* clean Cu(111) surface, HfCl4 adsorbed on a full inhibitor layer of FC6H4NH2 (bound by FC6H4NH2 → C6H5NF* + ½ H2; 5.4 per nm²), less one molecule per cell,, 1.48 nm² cell: r2SCAN+rVV10 closest Hf···F contact, Hf of the molecule to F of an inhibitor 2.58 Å, height of the precursor's Hf relative to the undisturbed layer's topmost non-H atom 2.1 Å, net Bader charge of the adsorbed molecule 0.02 e
* amorphous Si3N4 with 4.3 NH2 and 4.3 NH per nm², H2 adsorbed on a full inhibitor layer of butyltrihydroxysilane (bound by Si(nBu)(OH)3 + NH2* → SiC4H11O3* + NH3; 3.4 per nm²), 1.16 nm² cell: optB88-vdW//r2SCAN+rVV10 (remark: r2SCAN+rVV10 missed its lab check on layers' densities and losses; one patch of a glass that a learned potential made; the slab has a lower form) ΔE_ads for the molecularly adsorbed state (negative = stable) -0.07 eV
* clean Ru(0001) surface, reaction Ru(tmm)(CO)3 → Ru(tmm)(CO)2* + CO* (Ru(tmm)(CO)3 = tricarbonyl(trimethylenemethane)ruthenium) at a full inhibitor layer of butanoic acid (bound by nPrCOOH → C4H7O2* + ½ H2; 6.3 per nm²), 1.57 nm² cell, gas at 10 Pa: transition-state theory on optB88-vdW//r2SCAN+rVV10 (remark: not checked against measurements; a surface atom is drawn up, over an unknown barrier; from a constrained structure, not a true saddle; the inhibitors move aside, over an unknown barrier; the top may be a constrained point on the way into the layer; with estimated vibrations) log10 of the forward rate constant from the adsorbed state (s⁻¹) at 250 °C -51.2
* dehydrated amorphous SiO2 with 1.4 free OH groups per nm² and strained, exposed Si atoms, reaction [C4H9S]* + Ru(EtCp)2 → EtCp* + [C4H9S]Ru(EtCp) (Ru(EtCp)2 = bis(ethylcyclopentadienyl)ruthenium) at a full inhibitor layer of butanethiol (bound by BuSH → C4H9S* + H*; 0.7 per nm²), 1.45 nm² cell: HSE06-D3(BJ)//r2SCAN+rVV10 (remark: not checked against measurements; one patch of a glass that a learned potential made; the slab has a lower form) ΔE_rxn (separated reactants → adsorbed products) 0.89 eV, net reaction energy with reactants and products at infinite separation 2.35 eV
* a-HfO2 (6.7 OH/nm²), tetrakis(dimethylamido)hafnium adsorbed on a full inhibitor layer of benzoic acid (bound by PhCOOH + OH* → C7H5O2* + H2O; 5.0 per nm²), 1.19 nm² cell: transition-state theory on optB88-vdW//r2SCAN+rVV10 (remark: not checked against measurements; one patch of a glass that a learned potential made; with estimated vibrations) log10 of the rate constant for non-dissociative desorption in s⁻¹ at 150 °C 8.4, log10 of the rate constant for non-dissociative desorption in s⁻¹ at 250 °C 10.4, log10 of the rate constant for non-dissociative desorption in s⁻¹ at 350 °C 11.8
* bare TiN(100), reaction [C4H9S]* + CCTBA → [C4H9S]Co2(CO)5(C6H10)* + CO (CCTBA = dicobalt hexacarbonyl tert-butylacetylene) at a full inhibitor layer of butanethiol (bound by BuSH → C4H9S* + ½ H2; 5.6 per nm²), less one molecule per cell,, 1.78 nm² cell: optB88-vdW//r2SCAN+rVV10 (remark: not checked against measurements; a structure isn't fully relaxed; from a constrained structure, not a true saddle; its electronic state is in doubt; the reference layer relaxed to a lower form) ΔE‡ (from the adsorbed state) 4.51 eV
* bare W(110), reaction Hf(NMe2)4 → C8H23HfN4* + H* (by C-H scission; Hf(NMe2)4 = tetrakis(dimethylamido)hafnium) at a full inhibitor layer of CF3C2H4SH (bound by CF3C2H4SH → C3H4SF3* + ½ H2; 6.1 per nm²), 1.48 nm² cell, gas at 10 Pa: transition-state theory on optB88-vdW//r2SCAN+rVV10 (remark: not checked against measurements; from a constrained structure, not a true saddle; the final products' energy is unknown; with estimated vibrations) log10 of the net rate per site in s⁻¹ at 150 °C, ignoring competing reactions -94.4, log10 of the net rate per site in s⁻¹ at 250 °C, ignoring competing reactions -77.7, log10 of the net rate per site in s⁻¹ at 350 °C, ignoring competing reactions -66.2
* OH-terminated a-MoO3 (4.1 OH/nm²) as a model for molybdenum native oxide, reaction [C6H5N]H* + Ru(EtCp)2 → [C6H5N]Ru(EtCp)* + EtCpH (Ru(EtCp)2 = bis(ethylcyclopentadienyl)ruthenium) at a full inhibitor layer of aniline (bound by aniline + OH* → C6H6N* + H2O; 2.7 per nm²), less one molecule per cell,, 1.46 nm² cell, gas at 10 Pa: transition-state theory on r2SCAN+rVV10 (remark: not checked against measurements; one patch of a glass that a learned potential made; with estimated vibrations) log₁₀ of the Arrhenius prefactor for the surface reaction starting from the adsorbed state, in s⁻¹, at 250 °C 13.0, log10 of the forward rate constant from the adsorbed state (s⁻¹) at 250 °C -8.7
* a-Al2O3 (7.2 OH/nm²), WCl5 adsorbed on a full inhibitor layer of acetylacetone (enol) (bound by Hacac + OH* → C5H7O2* + H2O; 3.6 per nm²), less one molecule per cell,, 1.11 nm² cell: transition-state theory on HSE06-D3(BJ)//r2SCAN+rVV10 (remark: not checked against measurements; one patch of a glass that a learned potential made; the slab has a lower form; with estimated vibrations) Arrhenius activation energy of molecular desorption at 400 °C 1.31 eV, log10 of the rate constant for non-dissociative desorption in s⁻¹ at 250 °C 5.1, log10 of the rate constant for non-dissociative desorption in s⁻¹ at 400 °C 8.0, log10 of the rate constant for non-dissociative desorption in s⁻¹ at 550 °C 9.8
* distorted bare cubic TaN(100) surface, reaction aniline → NHPh* + H* (by N-H scission, on the surface's metal atoms), 1.54 nm² cell, gas at 10 Pa: transition-state theory on rev-vdW-DF2//r2SCAN+rVV10 (remark: this method missed its lab check on sticking probabilities; a structure isn't fully relaxed; assumes that the H is carried off; its electronic state is in doubt; the ideal slab's distortion is peculiar to this cell; with estimated vibrations) log10 of the net rate per site in s⁻¹ at 150 °C, ignoring competing reactions -2.2, log10 of the net rate per site in s⁻¹ at 250 °C, ignoring competing reactions 1.0, log10 of the net rate per site in s⁻¹ at 350 °C, ignoring competing reactions 3.1, log10 of the net rate per site in s⁻¹ at 450 °C, ignoring competing reactions 4.0
* OH-terminated wz-CoO(0001), 5.7 bridge-bonded OH per nm², a model for cobalt's native oxide, bis(ethylcyclopentadienyl)ruthenium adsorbed on a full inhibitor layer of (dimethylamino)trimethylsilane (bound by SiMe3(NMe2) + H* → SiC3H9* + C2H7N; 2.8 per nm²), less one molecule per cell,, 1.40 nm² cell: transition-state theory on optB88-vdW//r2SCAN+rVV10 (remark: not checked against measurements; this method nearly closes the oxide's gap; with estimated vibrations) Arrhenius activation energy of molecular desorption at 250 °C 1.07 eV, log10 of the rate constant for non-dissociative desorption in s⁻¹ at 150 °C 5.5, log10 of the rate constant for non-dissociative desorption in s⁻¹ at 250 °C 7.9, log10 of the rate constant for non-dissociative desorption in s⁻¹ at 350 °C 9.6
* pristine Cu(110) compared to a-HfO2 with a surface OH density of 6.7 per nm², initial uptake of MoO2Cl2 with no inhibitor, precursor at 10 Pa: transition-state theory on optB88-vdW//r2SCAN+rVV10 (no better than guessing on published processes) (remark: r2SCAN+rVV10 missed its lab check on sticking probabilities; first steps on ideal surfaces, not a film's selectivity; one patch of a glass that a learned potential made; the limits are for a further step that takes 1 s or no time; this approach missed its lab check on selectivity; uptake on Cu(110) may be too high) log10 uptake-rate ratio, Cu(110) over HfO2, at 400 °C (lower bound) -1.7, log10 uptake-rate ratio, Cu(110) over HfO2, at 550 °C (lower bound) -4.5, upper limit of the common logarithm of the uptake rate on Cu(110) divided by that on HfO2, 400 °C 0.0, upper limit of the common logarithm of the uptake rate on Cu(110) divided by that on HfO2, 550 °C 0.1
* amorphous Ta2O5 with 4.7 OH per nm² after the reaction O-H* + Ru(EtCp)(dmpd) → O-Ru(EtCp)* + Hdmpd, reaction Ru(EtCp)* + H2 → RuH(EtCp)* + H* (with that H on an atom that held the fragment), 1.27 nm² cell, gas at 10 Pa: transition-state theory on ωB97M-V//r2SCAN+rVV10 (remark: not checked against measurements; a bond of the adsorbed molecule is much longer than in the gas; one patch of a glass that a learned potential made; the precursor's own reaction is doubtful; the product can fall back, so it assumes a further step that takes 1 s; the slab has a lower form) log10 of the net rate per site in s⁻¹ at 150 °C, ignoring competing reactions -13.4, log10 of the net rate per site in s⁻¹ at 250 °C, ignoring competing reactions -12.9, log10 of the net rate per site in s⁻¹ at 350 °C, ignoring competing reactions -12.5, log10 of the net rate per site in s⁻¹ at 450 °C, ignoring competing reactions -12.3
* clean Co(0001) surface, reaction C5H7O2* + H2O → Hacac + OH* at a full inhibitor layer of acetylacetone (enol) (bound by Hacac → C5H7O2* + ½ H2; 2.7 per nm²), 1.47 nm² cell: r2SCAN+rVV10 TS imaginary frequency (lower bound) 860 cm^-1, ZPE contribution to the energy of the transition state measured from the separated reactants -0.03 eV
* clean Rh(111) surface, MoO2Cl2 adsorbed on a full inhibitor layer of aniline (bound by aniline → C6H6N* + ½ H2; 3.0 per nm²), less one molecule per cell,, 0.99 nm² cell: r2SCAN+rVV10 (remark: not checked against measurements; r2SCAN+rVV10's magnetism here may be an artefact) ΔE_ads for the molecularly adsorbed state (negative = stable) -2.77 eV
* clean Mo(110) surface, MoF6 adsorbed on a full inhibitor layer of pyridine (bound by pyridine → C5H4N* + ½ H2; 4.6 per nm²), 1.54 nm² cell: transition-state theory on r2SCAN+rVV10 (remark: not checked against measurements; each molecule is taken to wait as the bound ion; the adsorbed precursor is ionized, so this holds only at about one per cell; with estimated vibrations) Arrhenius activation energy of molecular desorption at 400 °C 2.27 eV, log10 of the prefactor of molecular desorption in s⁻¹ at 400 °C 15.3, log10 of the rate constant for non-dissociative desorption in s⁻¹ at 250 °C -6.6, log10 of the rate constant for non-dissociative desorption in s⁻¹ at 400 °C -1.7, log10 of the rate constant for non-dissociative desorption in s⁻¹ at 550 °C 1.4